compound; symmetry; system; method; remark; result
triclinic Cd1 Hg1 S3 Zn1; P1; Li-on-Zn substitution, 1 of 4 replaced; LDA; doubtful: it includes the strain energy of another functional's geometry; substitutional energy -0.24 eV
cubic Ba2 Fe1 O6 Ru1; Fm-3m; Ir-on-Fe substitution, 1 of 4 replaced; PBEsol+DMFT; not the ground state; "maximum PM-phase persistent d-shell moment 4.579 Bohr magnetons; largest instantaneous d-shell magnetic moment 4.621 Bohr magnetons"
hexagonal Cd1 Mg1 S3 Zn1; P63mc; (10-10) face, 3.4-Å-thick slab; HSE03; -; conduction band minimum below the vacuum level 3.32 eV
tetragonal Co1 Ga2 Mn1; I4/mmm; -; r²SCAN; doubtful: it relaxed to a cell whose proportions differ from the given one's by over 8%; "D(E) averaged from about 0.4 eV below to about 0.4 eV above EF 0.388 states/eV per atom; highest spin magnetic moment among all atomic sites 3.567 Bohr magnetons"
tetragonal Au1 Cu1 In1; I4mm; Ni-on-Cu substitution, 1 of 9 replaced; vdW-DF-cx; -; D(E) averaged from about 0.4 eV below to about 0.4 eV above EF 0.332 states/eV per atom
hexagonal Ge3 Ir6 Si1 Y1; P-6m2; neutral Si antisite on the Ge site, 33-atom supercell; HSE; -; D(E) averaged from about 0.4 eV below to about 0.4 eV above EF 0.244 states/eV per atom
monoclinic N5 Nb2 Zr3; C2/m; -; rev-vdW-DF2; -; D(E) averaged from about 0.4 eV below to about 0.4 eV above EF 0.333 states/eV per atom
triclinic ordered MoSe1.5S0.5; P-1; -; r2SCAN+SOC; doubtful: it includes the strain energy of another functional's geometry; enthalpy of formation -0.66 eV/atom
delafossite silver indium oxide; -; (10-10) face, 5.7-Å-thick slab; WC; -; WF 5.49 eV
monoclinic Ag3 Cl5; C2/m; -; GGA-PBEsol; -; D(E) averaged from about 0.4 eV below to about 0.4 eV above EF 0.377 states/eV per atom
Lu2Ti2O7; C2/m; neutral O vacancy (3-fold site), 33-atom cell; HSE; -; "computed maximum bandgap in the neighbourhood of the Fermi energy 3.419 eV; computed E_LUMO − E_HOMO 2.036 eV"
SrPb2O2Cl2; C2/m; -; HISS; -; computed minimum direct band gap 3.864 eV